amorphous InGaZnO4 with 6.9 OH per nm², Co atom (in a molecule with no bond to the surface; bonded to 7 C) of intact adsorbed CoCp(CO)2, coverage 0.86 per nm² by r2SCAN+rVV10 (remark: one small patch, and a learned potential made the glass; the surface is metastable, as it has a lower form) → distance from Co to its nearest bonded C neighbour 1.71 Å, largest bond length d(Co–C) 2.10 Å, vertical offset Δz from the highest non-H atom of the pre-adsorption surface 1.6 Å
bilayer of ZrSSe (S-Zr-Se from the bottom) on GaSe in AbbA AbC stacking, stacking listed bottom to top, anions in uppercase, layers strained to a common in-plane lattice constant by optB86b-vdW (remark: not checked against measurements; sensitive to the choice of valence shells) → stacking energy relative to AbbA BcA 70.51 meV per unit cell, interlayer distance between facing atomic planes 3.618 Å
(V_O + H) near the interface of amorphous SiO2 with overlying monoclinic HfO2(001), 0.5 Å from interface 2 in m-HfO2 by TASK (remark: one site in one model; the same calculation in HSE06 missed its lab check) → +1/-1 transition energy with respect to the valence-band top of monoclinic HfO2 3.97 eV
bare (-111) surface of monoclinic HfO2, reaction ZnEt2 → ZnEt* + Et* (dissociative adsorption), lateral cell size 1.31 nm² by HSE06-D3(BJ)//r2SCAN+rVV10 (remark: r2SCAN+rVV10 missed its lab check on barriers; a higher saddle may lie on the way; a lower path may exist) → Ea (from the adsorbed state) 0.64 eV, transition-state energy relative to the separated reactants -1.03 eV, reverse activation energy 0.12 eV, overall Ea (max. rise from any state to a later state) 0.64 eV
breaking by HF in the presence of H3O⁺, in water, of the Si-Si bond of an edge Si(OH)F-Si on a ten-atom silicon cage capped with H (a (100)-face cluster model of silicon), 1 M pre-complexed etchant, +3 explicit H2O, associative route by ωB97M-V/C-PCM//B3LYP-D4 (remark: this method missed its lab check; in ωB97M-V/SMD it lies below a neighboring minimum, so is no barrier from that side) → Gibbs free energy change at 25 °C from the separated reactants to the third transition state (2 H transfers) 88.6 kJ/mol
bare Pt(111) slab, surface Pt atom (bonded to H and 9 Pt; level with the adsorbate-free surface's top heavy atom; one of 6 alike) beside reacted GeH4 (split into GeH (on Pt) and 3 × H (on Pt)), adsorbate coverage of 0.94 per nm² by PBEsol ΔSCF on r2SCAN+rVV10 geometries (remark: its lab check passed, but had no case like this; other products may be lower) → Pt 4f7/2 core-level binding energy (CLBE, Fermi-level reference, aligned to one measured peak) 70.88 eV, ΔEB(Pt 4f7/2) relative to the substrate line -0.19 eV
an extra La atom in borosilicate glass with four B to 15 Si, mean over cells' lowest sites by DD-PBE0 on r2SCAN geometries (remark: not checked against measurements; the glass is a bond-switching model) → (+3/+2) defect level above the top of the valence band 5.06 eV, (+2/+1) defect level above the top of the valence band 5.07 eV
reaction [Bi(C5H7O2)(H2O)6]²⁺ ⇌ [Bi(C5H7O2)(OH)(H2O)2]⁺ + 3 H2O + H⁺ in aqueous solution, ligand, in any protonation state: acetylacetonate by ωB97M-V/SMD//B3LYP-D4 with 12 explicit outer waters (remark: this method missed its lab check; the method's mean absolute error on like measurements is 1.6 log units) → pKa (25 °C) 3.7, standard Gibbs energy of reaction (ΔrG°) at 25 °C 21.3 kJ/mol